Computed values

compound & space group & system & method & substitution energy E_sub [eV] \\
\hline
tetragonal Pt₈Ga & I4/mmm, #139 & nickel atom occupying a platinum lattice site (next to 2 Ga and 10 Pt), 1 in 24 & GGA-PBEsol & -0.16 \\